First-principles data

| Formula | Functional | Remark | Result |
|---|---|---|---|
| tetragonal WO3 (001) with a CsCl-type HoHg (100) overlayer | r²SCAN+rVV10 | - | shortest distance across the interface 2.19 Å; dipole potential step across the interface -2.55 eV |
| β-(Al0.25Ga0.75)2O3/β-Al0.75In0.5Ga0.75O3 interface, coherently strained to (−201)-oriented β-Ga2O3 | a dielectric-dependent hybrid with spin–orbit coupling | this method failed a lab check: barrier for holes | hole barrier from the first layer into the second layer -0.311 eV |